Calculations on silicon carbide (#216) (stretched along [100] with all other stress components relaxed to a constant 4 GPa hydrostatic pressure, stress and strain in excess of their hydrostatic values) with r2SCAN yield a strain perpendicular to both the pulling direction and [010] at 1% axial extension of -0.3 %, a strain perpendicular to both the pulling direction and [010] at 2.5% axial extension of -0.6 %, a strain perpendicular to both the pulling direction and [010] at 5% axial extension of -1.1 %, a strain perpendicular to both the pulling direction and [010] at 7.5% axial extension of -1.5 %, a strain perpendicular to both the pulling direction and [010] at 10% axial extension of -1.9 % and a strain perpendicular to both the pulling direction and [010] at 12.5% axial extension of -2.2 %.
With r2SCAN, we obtain for tantalum trialuminide (#139) (D022, uniaxial [001] tension under a fixed hydrostatic pressure of 4 GPa, all other stress components relaxed, stress and strain taken as increments from the hydrostatic state) (remark: past the first instability in r2SCAN) a strain perpendicular to both the pulling direction and [100] at 17.5% axial extension of -1.7 %, a strain perpendicular to both the pulling direction and [100] at 20% axial extension of -1.8 %, a strain perpendicular to both the pulling direction and [100] at 22.5% axial extension of -2.0 %, a strain perpendicular to both the pulling direction and [100] at 25% axial extension of -2.1 %, a strain perpendicular to both the pulling direction and [100] at 27.5% axial extension of -2.2 % and a strain perpendicular to both the pulling direction and [100] at 30% axial extension of -2.3 %.
Calculations on scandium nitride (#225) (under [100] uniaxial tensile stress) with r2SCAN (remark: past the first instability in r2SCAN) yield a strain perpendicular to both the pulling direction and [010] at 5% axial extension of -0.9 %, a strain perpendicular to both the pulling direction and [010] at 7.5% axial extension of -1.3 %, a strain perpendicular to both the pulling direction and [010] at 10% axial extension of -1.7 %, a strain perpendicular to both the pulling direction and [010] at 12.5% axial extension of -2.0 %, a strain perpendicular to both the pulling direction and [010] at 15% axial extension of -2.3 % and a strain perpendicular to both the pulling direction and [010] at 17.5% axial extension of -2.5 %.
Calculations on an ordered alloy with Zn substituting for 1 of 16 W atoms in tungsten (#229) (uncharged W15Zn ordered cell, symmetry Pm-3m, pulled along [100] under uniaxial stress) with r2SCAN yield a strain perpendicular to both the pulling direction and [010] at 1% axial extension of -0.3 %, a strain perpendicular to both the pulling direction and [010] at 2.5% axial extension of -0.7 %, a strain perpendicular to both the pulling direction and [010] at 5% axial extension of -1.4 %, a strain perpendicular to both the pulling direction and [010] at 7.5% axial extension of -2.2 %, a strain perpendicular to both the pulling direction and [010] at 10% axial extension of -3.0 % and a strain perpendicular to both the pulling direction and [010] at 12.5% axial extension of -3.9 %.
Calculations on ZrO2 (Pca21) (polar orthorhombic structure, axes b < c < a, in tension along [010], other stresses relaxed) with r2SCAN yield a lateral strain ε_lat parallel to [100] at 13.8% axial extension of -4.1 %, a lateral strain ε_lat parallel to [100] at 15% axial extension of -4.5 %, a lateral strain ε_lat parallel to [100] at 16.2% axial extension of -4.8 % and a lateral strain ε_lat parallel to [100] at 17.5% axial extension of -4.9 %.
Calculations on an ordered alloy with Cd substituting for 1 of 16 Ru atoms in ruthenium (#194) (P-6m2 Ru15Cd cell, zero net charge, [0001] tensile loading, transverse and shear stresses relaxed) with r2SCAN (remark: run without spin, though a magnetic state lies lower at the highest stress) yield a strain perpendicular to both the pulling direction and [2-1-10] at 1% axial extension of -0.2 %, a strain perpendicular to both the pulling direction and [2-1-10] at 2.5% axial extension of -0.6 %, a strain perpendicular to both the pulling direction and [2-1-10] at 5% axial extension of -1.1 %, a strain perpendicular to both the pulling direction and [2-1-10] at 7.5% axial extension of -1.5 %, a strain perpendicular to both the pulling direction and [2-1-10] at 10% axial extension of -2.0 % and a strain perpendicular to both the pulling direction and [2-1-10] at 12.5% axial extension of -2.4 %.
With r2SCAN, we obtain for vanadium disilicide (#180) (C40 structure, uniaxial tension along [0001], all other stress components relaxed) (remark: run without spin, though a magnetic state lies lower at the highest stress) a strain perpendicular to both the pulling direction and [2-1-10] at 15% axial extension of -1.9 %, a strain perpendicular to both the pulling direction and [2-1-10] at 17.5% axial extension of -2.1 %, a strain perpendicular to both the pulling direction and [2-1-10] at 20% axial extension of -2.4 %, a strain perpendicular to both the pulling direction and [2-1-10] at 22.5% axial extension of -2.6 % and a strain perpendicular to both the pulling direction and [2-1-10] at 25% axial extension of -2.9 %.
Calculations on AlAs (F-43m) (in compression along [111], other stresses relaxed) with r2SCAN yield a lateral strain in the [1-10] direction at 12% axial compression of 2.9 %, a lateral strain in the [1-10] direction at 14% axial compression of 3.4 %, a lateral strain in the [1-10] direction at 16% axial compression of 4.0 % and a lateral strain in the [1-10] direction at 18% axial compression of 4.6 %.
Calculations on vanadium aluminum carbide (#194) (MAX phase, uniaxial tension along [10-10], all other stress components relaxed) with r2SCAN yield a lateral strain ε_lat parallel to [-12-10] at 1% axial extension of -0.2 %, a lateral strain ε_lat parallel to [-12-10] at 2.5% axial extension of -0.4 %, a lateral strain ε_lat parallel to [-12-10] at 5% axial extension of -0.7 %, a lateral strain ε_lat parallel to [-12-10] at 7.5% axial extension of -1.0 %, a lateral strain ε_lat parallel to [-12-10] at 10% axial extension of -1.1 % and a lateral strain ε_lat parallel to [-12-10] at 12.5% axial extension of -1.2 %.
Calculations on ruthenium monosilicide (#221) (stretched along [100] with all other stress components relaxed to a constant 4 GPa hydrostatic pressure, stress and strain in excess of their hydrostatic values) with r2SCAN (remark: past the first instability in r2SCAN) yield a lateral strain ε_lat parallel to [010] at 8.8% axial extension of -2.0 %, a lateral strain ε_lat parallel to [010] at 10% axial extension of -2.4 %, a lateral strain ε_lat parallel to [010] at 10.9% axial extension of -2.7 %, a lateral strain ε_lat parallel to [010] at 12.5% axial extension of -3.3 % and a lateral strain ε_lat parallel to [010] at 15% axial extension of -4.3 %.
Calculations on sodium chloride (#225) (under [111] uniaxial tensile stress) with r2SCAN (remark: past the first instability in r2SCAN) yield a lateral strain ε_lat parallel to [1-10] at 37.5% axial extension of -2.5 %, a lateral strain ε_lat parallel to [1-10] at 40% axial extension of -2.2 %, a lateral strain ε_lat parallel to [1-10] at 42.5% axial extension of -1.8 %, a lateral strain ε_lat parallel to [1-10] at 45% axial extension of -1.3 %, a lateral strain ε_lat parallel to [1-10] at 47.5% axial extension of -0.7 % and a lateral strain ε_lat parallel to [1-10] at 50% axial extension of -0.2 %.
With r2SCAN, we obtain for germanium nitride (#176) (isostructural with β-Si3N4, [0001] tensile strain under uniaxial stress conditions) a lateral strain ε_lat parallel to [2-1-10] at 1% axial extension of -0.2 %, a lateral strain ε_lat parallel to [2-1-10] at 2.5% axial extension of -0.5 %, a lateral strain ε_lat parallel to [2-1-10] at 5% axial extension of -1.0 %, a lateral strain ε_lat parallel to [2-1-10] at 7.5% axial extension of -1.5 %, a lateral strain ε_lat parallel to [2-1-10] at 10% axial extension of -2.0 % and a lateral strain ε_lat parallel to [2-1-10] at 12.5% axial extension of -2.6 %.